{"formula": "In₅Zn", "sg": "C2/m", "xc": "r2SCAN meta-GGA", "distance between the nearest zinc and indium atoms [Å]": 2.96, "shortest In–In distance [Å]": 3.23}
{"formula": "GaAu₂Ag₂Mg", "sg": "Pmc2₁", "xc": "r2SCAN meta-GGA", "distance between the nearest gold and gallium atoms [Å]": 2.51, "distance between the nearest silver and gold atoms [Å]": 2.76, "distance between the nearest magnesium and gold atoms [Å]": 2.80, "distance between the nearest silver and gallium atoms [Å]": 2.87}
{"formula": "PaMn₂Rb₃O₈", "sg": "C2", "xc": "r2SCAN+U", "distance between the nearest manganese and oxygen atoms [Å]": 1.65, "distance between the nearest protactinium and oxygen atoms [Å]": 2.12, "distance between the nearest rubidium and oxygen atoms [Å]": 2.74}
{"formula": "Ru₆V₅Sb", "sg": "C2/m", "xc": "r2SCAN meta-GGA", "shortest V–V distance [Å]": 2.54, "distance between the nearest vanadium and ruthenium atoms [Å]": 2.57, "distance between the nearest ruthenium and antimony atoms [Å]": 2.60}
{"formula": "Al₁₃V", "sg": "C2/m", "xc": "r2SCAN meta-GGA", "shortest Al–Al distance [Å]": 2.58, "distance between the nearest vanadium and aluminum atoms [Å]": 2.61}
{"formula": "Ti₂CaO₅", "sg": "C2", "xc": "r2SCAN meta-GGA", "distance between the nearest titanium and oxygen atoms [Å]": 1.79, "distance between the nearest calcium and oxygen atoms [Å]": 2.35}
{"formula": "PtAsS", "sg": "P2₁3", "xc": "r2SCAN meta-GGA", "distance between the nearest arsenic and sulfur atoms [Å]": 2.31, "distance between the nearest platinum and arsenic atoms [Å]": 2.49}
{"formula": "MgAg2In", "sg": "P63/mmc", "xc": "r2SCAN meta-GGA", "shortest Ag–Ag distance [Å]": 2.75, "distance between the nearest magnesium and silver atoms [Å]": 2.78, "distance between the nearest silver and indium atoms [Å]": 2.81}
{"formula": "Ba₂Ru₃O₁₀H", "sg": "P2₁2₁2₁", "xc": "r2SCAN meta-GGA", "distance between the nearest oxygen and hydrogen atoms [Å]": 0.97, "distance between the nearest ruthenium and oxygen atoms [Å]": 1.81, "distance between the nearest barium and oxygen atoms [Å]": 2.69}
{"formula": "MoInMgO₄", "sg": "Imma", "xc": "r2SCAN+U", "distance between the nearest magnesium and oxygen atoms [Å]": 2.00, "distance between the nearest molybdenum and oxygen atoms [Å]": 2.15, "distance between the nearest indium and oxygen atoms [Å]": 2.17}
{"formula": "Ra2ScPaO6", "sg": "Fm-3m", "xc": "r2SCAN meta-GGA", "distance between the nearest scandium and oxygen atoms [Å]": 2.14, "distance between the nearest protactinium and oxygen atoms [Å]": 2.18, "distance between the nearest radium and oxygen atoms [Å]": 3.05}
{"formula": "SnMnMgO₄", "sg": "Imma", "xc": "r2SCAN+U", "distance between the nearest magnesium and oxygen atoms [Å]": 1.99, "distance between the nearest tin and oxygen atoms [Å]": 2.03, "distance between the nearest manganese and oxygen atoms [Å]": 2.16}
{"formula": "ordered In₀.₂₅Ga₀.₇₅", "sg": "Fm3̄m", "xc": "r2SCAN meta-GGA", "shortest Ga–Ga distance [Å]": 2.98, "distance between the nearest indium and gallium atoms [Å]": 2.98}
{"formula": "Cs₂Te₂", "sg": "Pbam", "xc": "r2SCAN+rVV10", "shortest Te–Te distance [Å]": 2.80, "shortest Cs–Cs distance [Å]": 3.76}
{"formula": "lithium erbium tetraphosphate (LiErP₄O₁₂)", "sg": "C2/c", "xc": "r2SCAN meta-GGA", "distance between the nearest phosphorus and oxygen atoms [Å]": 1.49, "distance between the nearest lithium and oxygen atoms [Å]": 1.97, "distance between the nearest erbium and oxygen atoms [Å]": 2.25}
{"formula": "NiCrO(PO4)", "sg": "C2/c", "xc": "r2SCAN+U", "distance between the nearest phosphorus and oxygen atoms [Å]": 1.53, "distance between the nearest chromium and oxygen atoms [Å]": 1.97, "distance between the nearest nickel and oxygen atoms [Å]": 2.05}
{"formula": "Ti₄BBi₂", "sg": "I4/m", "xc": "r2SCAN meta-GGA", "shortest B–B distance [Å]": 1.82, "distance between the nearest titanium and boron atoms [Å]": 2.31, "distance between the nearest titanium and bismuth atoms [Å]": 2.84}
{"formula": "Ba₄AsI₂Cl", "sg": "P2/m", "xc": "r2SCAN+rVV10", "distance between the nearest barium and arsenic atoms [Å]": 3.17, "distance between the nearest barium and chlorine atoms [Å]": 3.23, "distance between the nearest barium and iodine atoms [Å]": 3.51}
{"formula": "Ni₅YbSi₃", "sg": "Pnma", "xc": "r2SCAN meta-GGA", "distance between the nearest nickel and silicon atoms [Å]": 2.24, "distance between the nearest ytterbium and silicon atoms [Å]": 2.87}
{"formula": "HoLiSe₂", "sg": "R3̄m", "xc": "r2SCAN meta-GGA", "distance between the nearest holmium and selenium atoms [Å]": 2.84, "distance between the nearest lithium and selenium atoms [Å]": 2.84}
{"formula": "IrPt4", "sg": "I4/m", "xc": "r2SCAN meta-GGA", "shortest Pt–Pt distance [Å]": 2.75, "distance between the nearest iridium and platinum atoms [Å]": 2.76}
{"formula": "GaNi₂La₆", "sg": "Immm", "xc": "r2SCAN meta-GGA", "distance between the nearest lanthanum and nickel atoms [Å]": 2.60, "distance between the nearest nickel and gallium atoms [Å]": 2.99, "distance between the nearest lanthanum and gallium atoms [Å]": 3.13}
{"formula": "NiCuSbS₄", "sg": "Imma", "xc": "r2SCAN meta-GGA", "distance between the nearest copper and sulfur atoms [Å]": 2.26, "distance between the nearest nickel and sulfur atoms [Å]": 2.42, "distance between the nearest antimony and sulfur atoms [Å]": 2.49}
{"formula": "Ti2RhGa", "sg": "F-43m", "xc": "r2SCAN meta-GGA", "distance between the nearest titanium and gallium atoms [Å]": 2.69, "distance between the nearest titanium and rhodium atoms [Å]": 2.69, "shortest Ti–Ti distance [Å]": 2.69}
{"formula": "Pt₃Ni₂", "sg": "R3̄m", "xc": "r2SCAN meta-GGA", "distance between the nearest nickel and platinum atoms [Å]": 2.59}
{"formula": "In₂PtLa", "sg": "Cmcm", "xc": "r2SCAN meta-GGA", "distance between the nearest platinum and indium atoms [Å]": 2.67, "distance between the nearest lanthanum and platinum atoms [Å]": 3.30}
{"formula": "SrLaB12", "sg": "Fm-3m", "xc": "r2SCAN meta-GGA", "shortest B–B distance [Å]": 1.68, "distance between the nearest lanthanum and boron atoms [Å]": 3.06, "distance between the nearest strontium and boron atoms [Å]": 3.06}
{"formula": "Ca8PdGa2", "sg": "C2/m", "xc": "r2SCAN meta-GGA", "distance between the nearest calcium and gallium atoms [Å]": 3.05, "distance between the nearest calcium and palladium atoms [Å]": 3.09}
{"formula": "NpScNa₂Te₄", "sg": "P2/m", "xc": "r2SCAN+rVV10", "distance between the nearest scandium and tellurium atoms [Å]": 2.97, "distance between the nearest neptunium and tellurium atoms [Å]": 3.12, "distance between the nearest sodium and tellurium atoms [Å]": 3.14}
{"formula": "SnPd₈Ge₂", "sg": "C2/m", "xc": "r2SCAN meta-GGA", "distance between the nearest palladium and germanium atoms [Å]": 2.44, "distance between the nearest palladium and tin atoms [Å]": 2.69}
{"formula": "CeHg4Pb", "sg": "P6/mmm", "xc": "r2SCAN meta-GGA", "shortest Hg–Hg distance [Å]": 2.95, "distance between the nearest cerium and mercury atoms [Å]": 3.37, "distance between the nearest cerium and lead atoms [Å]": 3.41}
{"formula": "In₆LaSr₅", "sg": "Cmmm", "xc": "r2SCAN meta-GGA", "distance between the nearest lanthanum and indium atoms [Å]": 3.42, "distance between the nearest strontium and indium atoms [Å]": 3.46}